According to ωB97M-V//PBE0-D3(BJ), the gas-phase reaction In(acac)3 + HF → InF(acac)2 + Hacac (acac: acetylacetonato) (remark: not checked against measurements) has a Gibbs energy of reaction at 298 K and 1 bar of 21 kJ/mol, a Gibbs energy of reaction at 500 K and 1 bar of 7 kJ/mol and a Gibbs energy of reaction at 700 K and 1 bar of -5 kJ/mol.